Simulation summary

formula & symmetry & theory & result \\
\hline
SrCaAu3 & Cmcm & r²SCAN & first-neighbor distance r(Au–Au) 2.74 angstrom; Ca–Au nearest-neighbor distance 3.06 angstrom; Sr–Au nearest-neighbor distance 3.29 angstrom \\
Ga$_{2}$Pt$_{2}$MgCa & P$\bar{3}$m1 & r²SCAN & Pt–Ga nearest-neighbor distance 2.51 angstrom; Mg–Pt nearest-neighbor distance 2.85 angstrom; Ca–Ga nearest-neighbor distance 3.25 angstrom \\
Lu3Ru2Ge3 & Cmcm & r²SCAN & Ru–Ge nearest-neighbor distance 2.41 angstrom; Lu–Ge nearest-neighbor distance 2.88 angstrom \\
ordered W$_{0.5}$Mo$_{0.5}$Cr & P4/mmm & r²SCAN & Mo–Cr nearest-neighbor distance 2.60 angstrom; W–Cr nearest-neighbor distance 2.61 angstrom \\
MnP$_{3}$O$_{9}$ & Pccn & r²SCAN+U & P–O nearest-neighbor distance 1.48 angstrom; Mn–O nearest-neighbor distance 1.90 angstrom \\
PtCs$_{2}$TeSe & Imm2 & r²SCAN+rVV10 & Pt–Se nearest-neighbor distance 2.53 angstrom; Pt–Te nearest-neighbor distance 2.63 angstrom; Cs–Se nearest-neighbor distance 3.65 angstrom \\
PtSc$_{2}$Si$_{2}$ & P4/mbm & r²SCAN & first-neighbor distance r(Si–Si) 2.40 angstrom; Pt–Si nearest-neighbor distance 2.45 angstrom; Sc–Si nearest-neighbor distance 2.73 angstrom \\
ZnCu$_{2}$Ca & P6$_{3}$/mmc & r²SCAN & Cu–Zn nearest-neighbor distance 2.45 angstrom; Ca–Cu nearest-neighbor distance 2.85 angstrom \\